| Formula | Case | Theory | Remark | Result |
|---|---|---|---|---|
| clean β-Si$_3$N$_4$(0001) surface | C atom (in C3H9Si; bonded to 3 H and Si; C-Si 1.86 Å) of the adsorbed product of the step SiMe3(NMe2) → SiMe3* + NMe2*, at a coverage of 0.67/nm² | r2SCAN+rVV10 | the surface is metastable, as it has a lower form; the product may have lower forms | shortest C-H bond distance 1.08 Å; longest C–H bond length 1.10 Å; height above the topmost non-hydrogen atom of the adsorbate-free surface 1.7 Å |
| a-SiO$_2$ with OH coverage of 4.1 nm⁻² | C atom (in C2H4; bonded to 2 H and C, and to Si of the surface) of reacted C2H4 (inserted into a surface Si-O bond), at a coverage of 0.69/nm² | r2SCAN+rVV10 | one small patch, and a learned potential made the glass; the surface is metastable, as it has a lower form; other products may be lower | shortest C-H bond distance 1.09 Å; longest C–H bond length 1.10 Å; bond distance R(C–C) 1.52 Å; C–Si bond length to the surface 1.86 Å; height above the topmost non-hydrogen atom of the adsorbate-free surface -0.4 Å |
| bare Ru(0001) | C atom (bonded to 3 H and Al, and to Ru of the surface; one of 2 alike) of intact adsorbed AlHMe2, coverage 0.99 per nm² | r2SCAN+rVV10 | at best metastable, as a reacted form is lower | shortest C-H bond distance 1.09 Å; longest C–H bond length 1.11 Å; internuclear distance of the carbon-aluminum bond 1.99 Å; C–Ru bond length to the surface 2.59 Å; height above the topmost non-hydrogen atom of the adsorbate-free surface 2.6 Å |
| clean (100) surface of TiN | C atom (bonded to 3 H and C) of intact adsorbed EtSH, at a coverage of 0.86/nm² | r2SCAN+rVV10 | - | shortest C-H bond distance 1.09 Å; longest C–H bond length 1.10 Å; bond distance R(C–C) 1.52 Å; height above the topmost non-hydrogen atom of the adsorbate-free surface 3.3 Å |
| clean monoclinic ZrO$_2$($\bar{1}$11) surface | C atom (bonded to 2 H and 2 C; one of 2 alike) of intact adsorbed Ru(EtCp)2, at a coverage of 0.75/nm² | r2SCAN+rVV10 | - | shortest C-H bond distance 1.09 Å; longest C–H bond length 1.10 Å; d$_{min}$(C–C) 1.50 Å; longest C–C bond length 1.53 Å; height above the topmost non-hydrogen atom of the adsorbate-free surface 4.1 Å |
| clean α-Al$_2$O$_3$(0001) slab | C atom (in C6H18N3Zr; bonded to 3 H and N; C-N 1.47 Å; one of 5 alike) of reacted ZrCp(NMe2)3 (split into C6H18N3Zr (on Al and O) and C5H5 (on Al)), at a coverage of 0.73/nm² | r2SCAN+rVV10 | other products may be lower | shortest C-H bond distance 1.09 Å; longest C–H bond length 1.10 Å; height above the topmost non-hydrogen atom of the adsorbate-free surface 2.9 Å |
| Ir(111) with a quarter monolayer of O adsorbed at fcc hollows in a (2×2) pattern | C atom (in C2H5Zn; bonded to 3 H and C) of reacted ZnEt2 (split into C2H5Zn (on Ir) and C2H5 (on Ir)), at a coverage of 0.98/nm² | r2SCAN+rVV10 | other products may be lower | shortest C-H bond distance 1.09 Å; longest C–H bond length 1.10 Å; bond distance R(C–C) 1.53 Å; height above the topmost non-hydrogen atom of the adsorbate-free surface 2.5 Å |
| H-terminated Si$_{0.5}$Ge$_{0.5}$(100)-(2×1) (one H per dimer atom) | C atom (in C4H12HfO4; bonded to 3 H and O; C-O 1.40 Å; one of 3 alike) of reacted Hf(OMe)4 (inserted into a surface Ge-Si bond), at a coverage of 0.82/nm² | r2SCAN+rVV10 | one random arrangement of the alloy; other products may be lower | shortest C-H bond distance 1.09 Å; longest C–H bond length 1.10 Å; height above the topmost non-hydrogen atom of the adsorbate-free surface 3.0 Å |
| clean Mo(110) | C atom (bonded to 3 H and Al; one of 2 alike) of intact adsorbed AlMe2Cl, at a coverage of 0.89/nm² | r2SCAN+rVV10 | at best metastable, as a reacted form is lower | shortest C-H bond distance 1.09 Å; longest C–H bond length 1.12 Å; internuclear distance of the carbon-aluminum bond 1.98 Å; height above the topmost non-hydrogen atom of the adsorbate-free surface 2.8 Å |
| clean monoclinic HfO$_2$($\bar{1}$11) surface | C atom (bonded to 3 H and Al, and to Hf of the surface) of intact adsorbed AlMe2Cl, at a coverage of 0.76/nm² | r2SCAN+rVV10 | - | shortest C-H bond distance 1.09 Å; longest C–H bond length 1.10 Å; internuclear distance of the carbon-aluminum bond 2.01 Å; C–Hf bond length to the surface 2.81 Å; height above the topmost non-hydrogen atom of the adsorbate-free surface 1.9 Å |
| bare RuAl(110) | C atom (bonded to 2 H, C and Zn, and to Ru of the surface; one of 2 alike) of intact adsorbed ZnEt2, coverage 1.00 per nm² | r2SCAN+rVV10 | at best metastable, as a reacted form is lower | shortest C-H bond distance 1.10 Å; longest C–H bond length 1.13 Å; bond distance R(C–C) 1.53 Å; internuclear distance of the carbon-zinc bond 2.01 Å; C–Ru bond length to the surface 2.46 Å; height above the topmost non-hydrogen atom of the adsorbate-free surface 2.6 Å |
| hydroxylated wurtzite ZnO(0001) (5.6 bridging OH/nm²) | C atom (in C6H18N3Zr; bonded to 3 H and N; one of 6 alike) of the adsorbed product of the step O-H* + Zr(NMe2)4 → O-Zr(NMe2)3* + HNMe2, at a coverage of 0.92/nm² | r2SCAN+rVV10 | the slab has an unscreened polarization field; the product may have lower forms | shortest C-H bond distance 1.09 Å; longest C–H bond length 1.10 Å; internuclear distance of the carbon-nitrogen bond 1.46 Å; height above the topmost non-hydrogen atom of the adsorbate-free surface 1.4 Å |
| amorphous InGaZnO4 with 6.9 OH per nm² | C atom (in C4H10Al; bonded to 3 H and C; C-C 1.54 Å) of reacted AlEt3 (split into C4H10Al (on O) and C2H5 (on Ga)), coverage 0.86 per nm² | r2SCAN+rVV10 | one small patch, and a learned potential made the glass; the surface is metastable, as it has a lower form; other products may be lower | shortest C-H bond distance 1.09 Å; longest C–H bond length 1.10 Å; height above the topmost non-hydrogen atom of the adsorbate-free surface 0.4 Å |
| Si(100)-p(2×2) (clean, buckled dimers) | C atom (in C4H13N2Si; bonded to 3 H and N; C-N 1.45 Å) of reacted SiH(NMe2)3 (split into C4H13N2Si (on Si) and C2H6N (on Si)), at a coverage of 0.85/nm² | r2SCAN+rVV10 | other products may be lower | shortest C-H bond distance 1.09 Å; longest C–H bond length 1.10 Å; height above the topmost non-hydrogen atom of the adsorbate-free surface 2.5 Å |
| bare C54-TiSi2(001) | C atom (bonded to 3 H and C, and to Ti of the surface) of intact adsorbed AlEt3, coverage 0.64 per nm² | r2SCAN+rVV10 | the thin slab distorts; the surface is metastable, as it has a lower form | shortest C-H bond distance 1.09 Å; longest C–H bond length 1.11 Å; bond distance R(C–C) 1.53 Å; C–Ti bond length to the surface 2.64 Å; height above the topmost non-hydrogen atom of the adsorbate-free surface 2.6 Å |